Simulation summary

| Formula | Theory | Local electronic dielectric constant εel (middle of a thin slab, out of plane) |
|---|---|---|
| Si(100)-(2×1):H,OH with one of each on every dimer and all OH along the same edge of the row | r²SCAN on r²SCAN+rVV10 geometries | 11.3 |
| chlorinated rutile TiO2(110), with 2.6 terminal Cl and 2.6 bridging Cl per nm² | r²SCAN on r²SCAN+rVV10 geometries | 6.2 |